We ran PET-MAD-S 1.6 (machine-learned potential) on the (10-10) surface of Mg2ZnO3 [P-3m1] (5.2 Å film) and found that its surface energy is 2.54 J/m². We ran DFT-LDA on the (111) surface of Nb [Im-3m] (7.5 Å film) and found that its surface energy is 2.74 J/m². Experiment gives Nb (Im-3m) a mean surface energy of 2.1 J/m² (high temperature, near melting point). When the (010) surface of SnCuAg2 [P21/m] (film thickness 4.5 Å) is calculated with DFT-LDA (remark: doubtful: it includes the strain energy of another functional's geometry), the surface energy is 1.18 J/m². We ran DFT (PBE) on the (110) surface of Co2ZnGe [Fm-3m] (8.0 Å film) (remark: doubtful: it includes the strain energy of another functional's geometry) and found that its surface energy is 1.22 J/m². We ran SevenNet-0 (machine-learned potential) on the (111) surface of CoAl3 [Pm-3m] (film thickness 8.6 Å) and found that its surface energy is 0.57 J/m². When the (110) surface of Ga2NAs [C2/m] (film thickness 10.2 Å) is calculated with PET-MAD-S 1.6 (machine-learned potential), the surface energy is 0.88 J/m². We ran r2SCAN meta-GGA on the (110) surface of B3 AlSb (film thickness 10.9 Å) and found that its surface energy is 0.66 J/m². We ran DFT (PBEsol) on the (10-10) surface of Ti2CN [R-3m] (film thickness 4.3 Å) and found that its surface energy is 3.64 J/m².